{"formula": "TiHf5C6", "sg": "P4/mmm", "case": "neutral carbon monovacancy (VC) (site 3 of 4), pure-element reservoirs, 48-atom supercell", "xc": "PBEsol", "defect formation enthalpy ΔH_f [eV]": 0.78}
{"formula": "CaSr2Ba8", "sg": "P-1", "case": "neutral barium monovacancy (VBa) (next to 7 Ba and 1 Sr), pure-element reservoirs, 33-atom supercell", "xc": "PET-MAD-S 1.6 (machine-learned potential)", "defect formation enthalpy ΔH_f [eV]": 0.76}